Simulation summary

At the HSE06 level, BiInTe in Pbam shows a calculated smallest valence-to-conduction band separation at the same k-point of 0.77 eV.
According to r²SCAN, Mg₂CdTe₃ in Cmc2₁ has a calculated smallest valence-to-conduction band separation at the same k-point of 2.47 eV.
According to HSE06, Cu₂BeSiS₄ in I4̄2m has a calculated smallest valence-to-conduction band separation at the same k-point of 2.84 eV.
According to HSE06, imiterite Ag₂HgS₂ has a calculated smallest valence-to-conduction band separation at the same k-point of 1.47 eV.